Computed values

compound & symmetry & system & method & remark & result \\
\hline
NiIr7 & Fm-3m, cubic & Zn_Ni center, 1 in every 4 substituted & r2SCAN & doubtful & ΔE_sub -0.38 eV \\
CaTiO3 (calcium titanium trioxide) & R-3, rhombohedral & - & PBEsol+DMFT & - & largest persistent d-electron local moment in the paramagnet 0.000 Bohr magnetons; max. instantaneous d moment 1.165 Bohr magnetons \\
chalcopyrite BeSiAs2 & - & - & HSE06 & - & enthalpy of formation -0.31 eV per atom \\
(101) Ga10PdLa2 surface & I4/mmm, tetragonal & t_film = 12.9 Å & PBEsol & - & workfunction 4.16 eV \\
(110) Mo4Ta5Hf surface & P4/mmm, tetragonal & t_film = 9.1 Å & HSE12 & doubtful: it includes the strain energy of another functional's geometry & E_surf 2.65 J/m2 \\
D022 vanadium trialuminide & - & Sr_V center, 1 in every 9 substituted & HISS & - & near-Fermi-level density of states (DOS, window half-width ≈ 0.4 eV) 0.165 states/eV per atom \\
(100) Pd3Co surface & I4/mmm, tetragonal & t_film = 5.7 Å & PBEsol & - & average nearest-neighbor distance 2.613 Å; film thickness t from the outermost nuclear positions 3.842 Å; closest atom–atom distance 2.551 Å \\
(10-11) Sn4Rh3 surface & R-3m, rhombohedral & t_film = 7.0 Å & SevenNet-l3i5 (machine-learned potential) & - & E_surf 0.58 J/m2 \\
RhMnNb6 & Pm-3, cubic & neutral V_Rh center, 32-atom supercell & r2SCAN & - & mean outward relaxation of the nearest neighbours around the defect 0.016 Å; largest displacement of a host atom 0.016 Å \\
Ti2RhPtCu2Al2 & P-4m2 & neutral Al-on-Cu antisite (site 2 of 2), 32-atom cell, from the pure elements & rev-vdW-DF2 & doubtful: it includes the strain energy of another functional's geometry & E_f -0.10 eV \\
(010) GaCu2Y2 surface & C2/c, monoclinic & t_film = 10.8 Å & r2SCAN+SOC & - & computed band gap 0.00 eV \\
SrCaPd2Ag2 & Imm2 & - & LAK & - & near-Fermi-level density of states (DOS, window half-width ≈ 0.4 eV) 0.327 states/eV per atom \\
Ir2VTe4Se2 & Cm, monoclinic & - & N12 & doubtful: it includes the strain energy of another functional's geometry & mixing energy relative to VIr2Te6 and VIr2Se6 in the C2/m structure 31.84 meV atom⁻¹ \\
Al3Ga4N7 & Cm, monoclinic & B_Ga center (site 4 of 4), 1 in every 8 substituted & r2SCAN+D3(BJ)-ATM & - & ΔE_sub 0.42 eV \\
B4AlSb3As2 & Imm2, orthorhombic & - & SCAN & - & computed band gap 0.00 eV \\
Np3YSb4 & Pm-3m, cubic & - & LDA & doubtful: it includes the strain energy of another functional's geometry & enthalpy of formation -0.08 eV per atom \\